First-principles data

DFT (r2SCAN) gives MgB2O4 (magnesium metaborate) (space group Pccn) an atomic volume of 9.1 Å^3/atom. DFT (r2SCAN) predicts that BiTa7 (space group F4132) (treated as non-magnetic) has an atomic volume of 18.9 Å^3/atom. DFT (r2SCAN) predicts that CoMgMn3Ni3 (space group Pmmm) has an atomic volume of 12.4 Å^3/atom. r2SCAN+U predicts that FeO4Zn3 (space group P21) has an atomic volume of 11.9 Å^3/atom. r2SCAN+rVV10 gives Cd2SeTe (space group P-4m2) an atomic volume of 31.4 Å^3/atom. r2SCAN+U gives CoGa2O6Pt (space group P-1) an atomic volume of 11.0 Å^3/atom. DFT (r2SCAN) predicts that BiSnCl5 (space group P-1) has an atomic volume of 27.6 Å^3/atom. DFT (r2SCAN) predicts that C3Cr4Nb2 (space group P4mm) has an atomic volume of 11.8 Å^3/atom. DFT (r2SCAN) predicts that SrTaCu2As3 (space group P21/c) has an atomic volume of 22.6 Å^3/atom. DFT (r2SCAN) gives CuZn3Ti4N8 (space group P1) an atomic volume of 11.9 Å^3/atom. r2SCAN+U predicts that GeO5Ti2 (space group Pnma) has an atomic volume of 11.5 Å^3/atom. r2SCAN+rVV10 predicts that Bi2GaGe (space group P3) has an atomic volume of 31.1 Å^3/atom.